Calculated properties

Crystal; System; Functional; Remark; Areal number density of film Al to electrode B contacts [per nm²]; Minimum distance between Al in the film and B in the electrode [Å]; Mean contact distance between the film's aluminum and the electrode's boron atoms [Å]; Areal number density of film Sc to electrode B contacts [per nm²]; Minimum distance between Sc in the film and B in the electrode [Å]; Mean contact distance between the film's scandium and the electrode's boron atoms [Å]
short-circuited ZrB2/wz-Al0.67Sc0.33N/ZrB2 heterostructure (B-terminated electrodes, all layers (0001)-oriented); 8 cation planes thick, ordered alloy with zigzag chains of the rarer cation, AlB2-type ZrB2 strained to fit the film, abrupt single-domain model, at the interface that the polarization points toward; r2SCAN+rVV10; not checked against measurements; 7.2; 2.28; 2.28; 10.9; 2.45; 2.83